DFT results

Calculations on a vacancy on the O sublattice of monoclinic Ga$_{2}$O$_{3}$ (O_3c site (2 oct. Ga nearest neighbors), charge-neutral, defect conc. 1E20/cm³, directional avg.) with r2SCAN + T-matrix and Boltzmann transport (remark: this method missed its lab check; probably a little high, from the phonon mesh; a lower structure may have been missed; this charge state may not be the stable one) yield a drop in κ$_{lat}$ at T = 300 K of 20 % and a defect contribution to the thermal resistivity at 300 K of 14 m K/kW. With r2SCAN + T-matrix and Boltzmann transport, we obtain for Sn on Si's site in 3C-SiC (space group F-43m) (neutral, 1e20 defects/cm³) (remark: this method missed its lab check; may not be converged in the phonon mesh) a drop in κ$_{lat}$ at T = 300 K of 58 % and a defect contribution to the thermal resistivity at 300 K of 2.8 m K/kW. With HSE06 (partly with r2SCAN force constants) + T-matrix and Boltzmann transport, we obtain for interstitial Cu in zinc-blende GeSi (space group F-43m) (ordered model, charge +1, no free-carrier scattering, 1e20 defects/cm³) (remark: the same calculation in r2SCAN missed its lab check on dopants that give free carriers; the real, disordered material conducts heat much less well) a drop in κ$_{lat}$ at T = 300 K of 61 % and a defect contribution to the thermal resistivity at 300 K of 12 m K/kW. Calculations on a substitutional Pt atom in diamond cubic Si (q = +1, S = 1/2, n$_{def}$ = 1 × 10²⁰ cm⁻³, no scattering by free electrons or holes) with PBEsol (partly with r2SCAN force constants) + T-matrix and Boltzmann transport (remark: the same calculation in r2SCAN missed its lab check on dopants that give free carriers; leaves out scattering by the defect's spin or reorientation; rough, as its electronic state depends on the k-points) yield a drop in κ$_{lat}$ at T = 300 K of 72 % and a defect contribution to the thermal resistivity at 300 K of 19 m K/kW. Calculations on a substitutional K atom in C (space group Fd$\bar{3}$m) (charge state +1, 2 unpaired electrons, free-carrier scattering neglected, defect concentration 1 × 10²⁰ cm⁻³) with PBEsol (partly with r2SCAN force constants) + T-matrix and Boltzmann transport (remark: the same calculation in r2SCAN missed its lab check on dopants that give free carriers; leaves out scattering by the defect's spin or reorientation; from a small supercell, whose images affect the defect strongly; rough, as it relaxed to another structure than r2SCAN's; that move may be an artifact of one k-point; rough, as its distortion may be an artifact of one k-point) yield a drop in κ$_{lat}$ at T = 300 K of 78 % and a defect contribution to the thermal resistivity at 300 K of 1.5 m K/kW. With r2SCAN + T-matrix and Boltzmann transport, we obtain for S replacing O in rocksalt MgO (neutral point defects, number density 1·10²⁰ cm⁻³) (remark: this method missed its lab check) a drop in κ$_{lat}$ at T = 300 K of 21 % and a defect contribution to the thermal resistivity at 300 K of 5.1 m K/kW. With r2SCAN + T-matrix and Boltzmann transport, we obtain for an Al interstitial defect in ZB GaAs (net charge +3 per defect, number density 1 x 10^20/cm^3, scattering by free charge carriers excluded) (remark: this method missed its lab check on dopants that give free carriers; the defect's scattering is probably a little low) a drop in κ$_{lat}$ at T = 300 K of 38 % and a defect contribution to the thermal resistivity at 300 K of 15 m K/kW. With HSE06 (partly with r2SCAN force constants) + T-matrix and Boltzmann transport, we obtain for Y on Al's site in alpha-Al2O3 (space group R-3c) (neutral, 1e20 defects/cm³, averaged over directions) (remark: the same calculation in r2SCAN missed its lab check) a drop in κ$_{lat}$ at T = 300 K of 28 % and a defect contribution to the thermal resistivity at 300 K of 10 m K/kW. Calculations on Pd replacing In in bixbyite In$_{2}$O$_{3}$ (In position of site symmetry S$_{6}$, defect charge +1, defect density 1E20/cm³, electron-phonon scattering not included) with HSE06 (partly with r2SCAN force constants) + T-matrix and Boltzmann transport (remark: the same calculation in r2SCAN missed its lab check on dopants that give free carriers; the defect's scattering is probably a little low) yield a drop in κ$_{lat}$ at T = 300 K of 4.7 % and a defect contribution to the thermal resistivity at 300 K of 3.8 m K/kW. Calculations on Sb replacing P in zincblende GaP (space group F$\bar{4}$3m) (neutral point defects, number density 1·10²⁰ cm⁻³) with HSE06 (partly with r2SCAN force constants) + T-matrix and Boltzmann transport (remark: the same calculation in r2SCAN missed its lab check) yield a drop in κ$_{lat}$ at T = 300 K of 61 % and a defect contribution to the thermal resistivity at 300 K of 14 m K/kW. With PBEsol (partly with r2SCAN force constants) + T-matrix and Boltzmann transport, we obtain for Na replacing In in ZnInGaO$_{4}$ (space group R3m) (orientationally averaged, ordered configuration, 1×10²⁰ cm⁻³ defects in the -2 charge state, without scattering by free carriers) (remark: the same calculation in r2SCAN missed its lab check on dopants that give free carriers; the defect's scattering is probably a little low; the change in the bonds probably reaches beyond the atoms calculated; the real, disordered material conducts heat much less well; probably a little high, from the phonon mesh) a drop in κ$_{lat}$ at T = 300 K of 15 % and a defect contribution to the thermal resistivity at 300 K of 7.4 m K/kW. With HSE06 (partly with r2SCAN force constants) + T-matrix and Boltzmann transport, we obtain for a vacancy on the O sublattice of rutile SnO$_{2}$ (space group P4$_{2}$/mnm) (defects of charge +2 at 1×10²⁰ cm⁻³, no scattering by free electrons or holes, mean over crystal directions) (remark: the same calculation in r2SCAN missed its lab check on dopants that give free carriers; the defect's scattering is probably a little low; a lower structure may have been missed; this charge state may not be the stable one) a drop in κ$_{lat}$ at T = 300 K of 27 % and a defect contribution to the thermal resistivity at 300 K of 7.9 m K/kW.